{"compound": "amorphous InGaZnO4 with one O atom replaced by N", "system": "charge 0, with N bonded to Ga at 1.90 Å, Zn at 1.94 Å, In at 2.19 Å", "method": "r2SCAN meta-GGA", "remark": "a learned potential made the glass", "AIM charge q(N) of that atom [e]": -1.18}
{"compound": "N-for-O substitution in amorphous In-Zn oxide with 1 In to every 3 Zn", "system": "charge 0, with N bonded to Zn at 1.94 Å, Zn at 1.95 Å, Zn at 2.00 Å, In at 2.17 Å", "method": "r2SCAN meta-GGA", "remark": "a learned potential made the glass", "AIM charge q(N) of that atom [e]": -1.26}